DFT results

The (001) surface of Ba2MgO3 (C2/c) (6.2 Å film) was studied in r²SCAN, where its surface energy γ equals 0.79 J m⁻².

Within MACE-MPA-0 (machine-learned potential), the (10-10) surface of ScNiSn (P-62m) (t_film = 12.3 Å) is found to have a surface energy γ of 1.36 J m⁻².

The (1 0 0) surface of LaRu2GeSi (I4mm) (t_film = 6.3 Å) was studied in HSE12 (remark: doubtful: it includes the strain energy of another functional's geometry), where its surface energy γ equals 2.18 J m⁻².

The (1 0 0) surface of In4GaAs2Sb3 (I-4m2) (t_film = 8.9 Å) was studied in vdW-DF2 (remark: doubtful: it includes the strain energy of another functional's geometry), where its surface energy γ equals 0.35 J m⁻².

The (100) surface of Ac2Cu2O5 (C2/m) (12.7 Å film) was studied in HISS (remark: doubtful: it includes the strain energy of another functional's geometry), where its surface energy γ equals 0.58 J m⁻².

In the lab, Al (Fm-3m) shows a mean surface energy of 1.08 J/m² (solid at melting point). Within HSE, the (11-20) surface of Al (R-3m) (t_film = 11.4 Å) (remark: doubtful: it includes the strain energy of another functional's geometry) is found to have a surface energy γ of 1.00 J m⁻².

Within PET-OMat-S (machine-learned potential), the (110) surface of Fe4Pt3Ni (P4/mmm) (9.4 Å film) is found to have a surface energy γ of 2.18 J m⁻².

The (110) surface of SrGaSb (Pnma) (8.3 Å film) was studied in HSE (remark: doubtful: it includes the strain energy of another functional's geometry), where its surface energy γ equals 0.58 J m⁻².